Calculated properties

Within RPBE//r2SCAN+rVV10, the ligand transfer F* + AlCl(CH3)2 → Cl* + AlF(CH3)2, which hands Cl to a top Ga atom (originally bonded to 3 F and 2 O) on fluorinated β-Ga2O3(010), with 11.6 F per nm² (1.37 nm² cell) (remark: not checked against measurements; the ligand ends on another atom; the surface is metastable, as it has a lower form) is found to have a reaction energy (from the separated reactants to the separated products) of -0.42 eV and a desorption energy of the gaseous product of 0.35 eV.
Mo(111) with one Mo atom 2.5 Å below the surface replaced by Zr was studied in BEEF-vdW on rescaled rev-vdW-DF2 geometries (remark: the same calculation in rev-vdW-DF2 missed its lab check on pure metals), where its substitution energy (Zr taken from solid Zr, Mo returned to solid Mo) equals 0.19 eV and its segregation energy (from the like site 5.2 Å deep, negative if this site is favored) equals 0.12 eV.
A freestanding 1.42 nm thick membrane with (100) surface orientation, made of AlMo3 (Pm-3n) (11 atomic layers, both faces Al/Mo-terminated, 300 K, current along the more conductive in-plane <100> axis) was studied in r²SCAN (remark: not checked against measurements), where its ballistic conductance per width (Fermi level shifted by -0.2 eV) equals 9.22 G₀/nm, its ballistic conductance per width (Fermi level shifted by -0.1 eV) equals 10.1 G₀/nm, its ballistic conductance per width (Fermi level shifted by +0.1 eV) equals 10.5 G₀/nm and its ballistic conductance per width (Fermi level shifted by +0.2 eV) equals 11.3 G₀/nm.
Al_3 on clean RuO2(110) (unreacted with the surface) was studied in RPBE (remark: the same calculation in r2SCAN+rVV10 missed its lab check; rests on an intact structure that is metastable against reacting with the surface; the slab's magnetism may be an artefact), where its energy of the heaped or upright form less the flat-lying form equals 1.05 eV.
Cr(i) diffusion in HfN (Fm-3m) was studied in r²SCAN, where its Bader charge of Cr (in the lowest state) equals 0.46 e, its magnetic moment of Cr (in the lowest state) equals 0 μB, its relaxation volume (in the lowest state) equals 18.5 Å³, its shortest Cr-N distance (in the lowest state) equals 1.94 Å and its shortest Cr-Hf distance (in the lowest state) equals 2.09 Å.
C2H4 adsorbed on Cl-terminated Si(111), with one Cl on each top Si atom (coverage 0.87 per nm², intact) was studied in RPBE-D3//r2SCAN+rVV10 (remark: not checked against measurements), where its adsorption energy (negative if bound) equals -0.17 eV.
Within r²SCAN, an extra Cr atom in amorphous InGaZnO4 (charge +3, mean over cells' lowest sites) (remark: a learned potential made the glass) is found to have a Bader charge of Cr of 1.85 e and a net spin moment of 3 μB.
A surface Hf atom (bonded to 5 O and F, and to N of the adsorbate; 3.4 Å below the adsorbate-free surface's top heavy atom) beside intact adsorbed SiMe2(NMe2)2 on amorphous HfO2 surface with F at an areal density of 6.7 atoms/nm² (coverage 0.84 per nm²) was studied in r2SCAN+rVV10 (remark: one small patch, and a learned potential made the glass; the surface is metastable, as it has a lower form), where its shortest bond length Hf-O equals 1.99 Å, its longest bond length Hf-O equals 2.47 Å, its bond length Hf-F equals 2.07 Å and its bond length Hf-N (to the adsorbate) equals 2.51 Å.
the Langmuir–Hinshelwood step Ni(CH2CHCH2)* + H* → Ni* + CH3CHCH2* on Al-terminated NiAl(100) was studied in RPBE//rev-vdW-DF2 (remark: a lower minimum lies just before the saddle), where its activation barrier from the separately adsorbed reactants equals 1.35 eV.
Zn2SnO4 (P4122) with Zr/(Zr+Zn) = 3.12% (7.7×10²⁰ cm⁻³) (periodic array of neutral dopants, site beside 6 O, at the undoped r2SCAN lattice, site symmetry 2, no spin-orbit coupling) was studied in r²SCAN (remark: the same calculation in HSE06 missed its lab check; another form is close in energy, and other methods may prefer it), where its rise of the absorption edge (undoped host with as many electrons in rigid bands) equals 1.375 eV, its optical effective mass (undoped host with as many electrons in rigid bands) equals 0.471 m_e and its unscreened plasma energy (undoped host with as many electrons in rigid bands) equals 2.13 eV.
Substitutional Mg on the B site complexed with substitutional C on the B site in BN (F-43m) (in its lowest form at each charge) was studied in HSE (remark: not checked against measurements), where its change in formation energy at a hydrostatic volume change of -1.5% (charge -2, Fermi level at the valence band top) equals 532 meV, its change in formation energy at a hydrostatic volume change of +1.5% (charge -2, Fermi level at the valence band top) equals -528 meV, its change in formation energy at +2% biaxial strain in the (001) plane in the most favourable orientation (charge -2, Fermi level at the valence band top) equals -1586 meV, its change in formation energy at -1% strain under uniaxial stress along [110] in the most favourable orientation (charge -2, Fermi level at the valence band top) equals 48 meV and its change in formation energy at +1% strain under uniaxial stress along [110] in the most favourable orientation (charge -2, Fermi level at the valence band top) equals -469 meV.
An ordered substitutional alloy with B occupying 1/8 of the In sites in InP (F-43m) (neutral In7BP8 cell of symmetry F-43m, in tension along [111], other stresses relaxed) was studied in r²SCAN (remark: the structure may change to another form before the highest stress), where its transverse strain (perpendicular to the load and to [1-10], at 20.3% tensile strain) equals -2.2 %, its transverse strain (perpendicular to the load and to [1-10], at 21.4% tensile strain) equals -2.2 %, its transverse strain (perpendicular to the load and to [1-10], at 22.8% tensile strain) equals -2.2 % and its transverse strain (perpendicular to the load and to [1-10], at 25.3% tensile strain) equals -2.1 %.
a shorted capacitor of polar (Pca21) ZrO2 (111) between Ru(0001) electrodes (6 cation planes thick, hcp Ru strained to fit the film, abrupt single-domain model, polarization counted from cubic fluorite, with 1 O removed for each outermost cation at its top interface, polarized away from the top interface) was studied in r2SCAN+rVV10 (remark: not checked against measurements), where its shift of the top interface's electron barrier from the stoichiometric interface's equals -0.22 eV.
An O atom (bonded to 2 Ga at 1.77 to 1.79 Å) in amorphous In-Ga-O with In:Ga = 1:5 (defect-free, quenched sample 6) was studied in r²SCAN (remark: such values missed their lab check; a learned potential made the glass), where its quadrupole coupling C_Q of ¹⁷O equals -4.50 MHz and its field-gradient asymmetry η equals 0.81.
An O atom (bonded to 1 B at 1.37 Å and 1 Al at 1.77 Å with an angle of 119°; bonded to the added B; 2.5 Å into the amorphous Al2O3 from the electrode's outer plane) at interstitial B (1.2 Å outside the electrode's outer plane) in a stack of amorphous Al2O3 between Mo(110) electrodes with 6.2 more O per nm² was studied in r2SCAN ΔSCF (remark: atoms' shifts narrowly missed their lab check; one small model of the interface; the stack has a lower, rebuilt form; includes a wider rearrangement of the stack; atoms move off their sites), where its core-level O 1s binding-energy shift (relative to the same atom without the defect) equals 0.67 eV.
Within r²SCAN, wurtzite Al0.67Sc0.33N with Mg on 2.08% of the cation sites and Si on 2.08% of the cation sites (stress-free, one quasi-random Al30Sc16SiMgN48 cell, uniform polarization reversal through the layered hexagonal structure) (remark: not checked against measurements) is found to have a switching barrier of 93.0 meV per formula unit, an energy of the reversed state relative to the start, with the dopants left in place of 6.0 meV per formula unit and a spontaneous polarization (half the charge switched along c) of 111.8 μC/cm².
Within r2SCAN+rVV10, the initially clean (010) facet of α-phase MoO3 with HF adsorbed to a surface density of 7.0 × 10¹⁴ molecules/cm² (1.29 nm² cell) (remark: a rebuilt layer, which a real surface needn't reach; the slab may be too thin) is found to have a mean Bader charge after the modification (surface Mo bonded to 1 F of the added atoms) of 2.83 e, a mean length of the intact back bonds to O before the modification (surface Mo bonded to 1 F of the added atoms) of 1.956 Å and a mean length of the intact back bonds to O after the modification (surface Mo bonded to 1 F of the added atoms) of 1.945 Å.
Within GGA-PBEsol, Mo→Al substitution (Mo in place of Al) at the Σ3 (111)[1-10] symmetric tilt GB in CsCl-structure IrAl (one solute atom per 0.62 nm²) (remark: not checked against measurements; the fracture surfaces are metastable) is found to have a Rice-Wang change in the work of separation per solute atom (negative if embrittling) (solute at its most stable site on either fracture surface) of 0.40 eV.
Within collision-limit rate theory on ωB97M-V//ωB97X-D3(BJ), the gas-phase proton-transfer reaction AlH2Cl + H2 → AlH3 + HCl (remark: this method missed its lab check on rates; no saddle was found, and the real rate may be far lower) is found to have a log10 of an upper bound on the reaction probability per collision (100 °C, high-pressure limit) of -21.0, a log10 of an upper bound on the reaction probability per collision (200 °C, high-pressure limit) of -16.6, a log10 of an upper bound on the reaction probability per collision (300 °C, high-pressure limit) of -13.7 and a log10 of an upper bound on the reaction probability per collision (400 °C, high-pressure limit) of -11.7.
Within PW6B95-D3(BJ)//ωB97X-D3(BJ), the reactant complex (RC) for the ligand-exchange reaction IrHF5 + SiH4 → IrH2F4 + SiH3F in the gas phase (quartet) (remark: not checked against measurements; strong spin-orbit coupling is left out) is found to have an enthalpy at 298 K relative to the separated reactants of -3.4 kJ/mol.
Within GGA-PBEsol, O diffusion along the coincidence interface of Mo(110) with N-terminated WC-type TaN(0001) (matched at 15:14 surface cells, rotated by 0.4°, TaN strained by 1.4% and -0.7%) (remark: the same calculation in r2SCAN missed its lab check; an idealized interface; metastable, as the host can rebuild around the defect) is found to have a migration barrier of the interstitial O (along [-111]) of 2.09 eV and a migration barrier of the interstitial O (along [1-12]) of 1.93 eV.
Within r2SCAN on HSE06 geometries, substitutional N on the O site complexed with substitutional Ga on the Al site in sapphire (Al2O3) (charge 0, spin 1/2, about C1 symmetry, nucleus: Al with 5 O at 1.84 to 2.02 Å and 1 N at 2.01 Å, 2.01 Å from the atom with the most spin) (remark: the isotropic part lacks core polarization) is found to have an isotropic ²⁷Al hyperfine coupling a of 3.72 MHz and an axial ²⁷Al hyperfine coupling b (A∥ = a + 2b) of 3.66 MHz.
A C atom (bonded to H and 2 C; one of 3 alike) of intact adsorbed pyridine on hydroxylated anatase TiO2(001), with 4.7 terminal OH per nm² (coverage 0.78 per nm²) was studied in PBEsol ΔSCF on r2SCAN+rVV10 geometries (remark: not checked against measurements; the real surface's full reconstruction is left out), where its core-level C 1s binding-energy shift (relative to C bonded to H and 2 C in gaseous pyridine, a mean over 3 such atoms) equals -0.22 eV.
The reaction Hf-O + NH3 → Hf-NH2 + H-O of one molecule with one Hf-O bond in Hf2Si2O5N2 (amorphous) (at one 1.96 Å bond picked for a low product, with the attacked Hf bonded to 6 O, and the leaving O to 2 Hf at an angle of 147° to the bond, before the molecule comes) was studied in r2SCAN+rVV10 (remark: a learned potential made the glass), where its Bader charge of the attacked Hf equals 2.64 e and its Bader charge of the leaving O equals -1.21 e.
OsSc3C4 (Immm) was studied in GGA-PBEsol (remark: not checked against measurements; the lattice has imaginary phonons at 295 K in one or more functionals), where its ballistic conductance per area (across the (001) plane) equals 0.214 ×10¹⁵ S/m², its ballistic conductance per area (across the (100) plane) equals 0.322 ×10¹⁵ S/m², its ballistic conductance per area (across the (010) plane) equals 0.677 ×10¹⁵ S/m², its ballistic conductance per area (across the (110) plane) equals 0.484 ×10¹⁵ S/m², its ballistic conductance per area (across the (101) plane) equals 0.322 ×10¹⁵ S/m² and its ballistic conductance per area (across the (011) plane) equals 0.641 ×10¹⁵ S/m².
Within a mean-field microkinetic model on r2SCAN+rVV10//rev-vdW-DF2 (worse than guessing on published processes), thermal ALD of Ir on Ir(100) from Ir(EtCp)(cod), then NH3 (doses: 10 Pa for 2 s then 100 Pa for 10 s, with 5 s purges, cod: 1,5-cyclooctadiene) (remark: this model missed its lab check; the model has no sink for the precursor's carbon, so any that stays limits growth) is found to have a lowest temperature of the ALD window (scanned from 50 to 400 °C) of 400 °C.
Within HSE, substitutional Hg in C (Fd-3m) (charge 0, spin 1, about C2v symmetry, nucleus: C with 4 C at 1.51 to 1.55 Å, 4.61 Å from the atom with the most spin, mean of 4 alike) is found to have an isotropic ¹³C hyperfine coupling a of 8.74 MHz, an axial ¹³C hyperfine coupling b (A∥ = a + 2b) of 1.21 MHz, a net spin on the atom (in its Voronoi cell) of 0.018 electrons, a net s spin on the atom (in its PAW sphere) of 0.003 electrons and a net p spin on the atom (in its PAW sphere) of 0.011 electrons.
C on O's site in hexagonal La2O3 (P-3m1) (net spin 0 μB at charge +6 and 1 μB at charge +5, in a metastable form at charge +5) was studied in HSE (remark: it has rearranged away from the named sites; one charge is never the lowest (negative U); an unsure charge correction; such energies were too low in their lab check), where its vertical emission energy if radiative (electron capture at charge +6) equals 0.63 eV and its vertical photoionization energy (electron release from charge +5) equals 2.93 eV.
Within RPBE, In migration along the Ti-terminated Cu(111)/TiN(111) coincidence interface (matched at 4:3 surface cells, rotated by 30°, TiN strained by -2.4% and -2.4%) (remark: the same calculation in r2SCAN missed its lab check; an idealized interface; may depend on the cell's width) is found to have a segregation energy from its most stable site in bulk Cu (negative if bound) of -0.22 eV.
Within r2SCAN+rVV10 on rescaled r2SCAN geometries, Cl trapped at a vacancy of Ti in RuTi (Pm-3m) (Cl next to 8 Ru and 5 Ti) (remark: not checked against measurements) is found to have a binding energy of interstitial Cl to the vacancy (positive if they attract, without zero-point energy) of 4.44 eV and a binding energy of interstitial Cl to the vacancy (positive if they attract, with zero-point energy from r2SCAN) of 4.48 eV.
the gas-phase dissociative electron attachment e⁻ + MgCp(NHMe) → MgCp + NHMe⁻ was studied in CCSD(T)//ωB97X-D3(BJ) (remark: not checked against measurements), where its thermochemical threshold energy at 0 K equals 2.78 eV.
A vacancy of Si next to interstitial H in β-Si3N4 (P63/m) (net spin 1 μB at charge -2 and 0 μB at charge -3) was studied in DD-r2SCAN (remark: one charge is never the lowest (negative U); such values missed their lab check), where its vertical emission energy if radiative (electron capture at charge -2) equals 3.05 eV, its vertical photoionization energy (electron release from charge -3) equals 4.86 eV, its vertical emission energy if radiative (hole capture at charge -3) equals 2.09 eV and its vertical photoionization energy (hole release from charge -2) equals 3.91 eV.